Calculated properties

crystal, space group, system, theory, remark, result
Hf2ZrSiO8, "Cm, monoclinic", at 2.5 GPa, PBE, doubtful, electron band mass 3.14 m_0
YReMn11, Imm2, -, PBE, -, magnetic moment per atom 0.06 Bohr magnetons per atom
RbNaHI, "P4mm, tetragonal", +2% uniaxial strain along [001], HSE06@PBE, -, calculated band gap Eg 4.28 eV
Ni3Al4, "Cm, monoclinic", -, MACE-MPA-0 (machine-learned potential), -, average volume per atom 13.1 Å³/atom
InGaO3, "Cm, monoclinic", +1% uniaxial strain along [010], PBE, doubtful: it includes the strain energy of another functional's geometry, strain energy -2.241 meV atom⁻¹
In3Ga2PAs4, "Imm2, orthorhombic", +4.5% shear strain between [001] and [010], HSE06, -, calculated band gap Eg 0.46 eV
BaSrTi2O6, "P4/mmm, tetragonal", on the lattice of BaSrZr2O6, PBEsol, -, mean NN distance 2.231 Å; average distance from the Ti site to its 6 nearest neighbors 2.076 Å
CdZnSi2O6, "R3, rhombohedral", -, SevenNet-l3i5 (machine-learned potential), without LO-TO splitting, highest Γ-point phonon frequency 746 cm-1
Li2BaTa2O7, "I4/mmm, tetragonal", +0.75% uniaxial strain along [110], r2SCAN, doubtful, directionally averaged hole effective mass (harmonic mean) 1.432 m_0
VCl3, -, free-standing 2D crystal, PBEsol, -, density of states N(E) averaged over approximately EF ± 0.2 eV 0.958 states/eV per atom; spin polarization near the Fermi level 100 %; maximum local spin moment 1.773 Bohr magnetons
CdHgSSe, P3m1, -3% biaxial strain in the (0001) plane, WC, -, average volume per atom 26.0 Å³/atom
FeNiSi2, "Pmn21, orthorhombic", -4.5% biaxial strain in the (001) plane, PET-OMat-S (machine-learned potential), -, average volume per atom 11.3 Å³/atom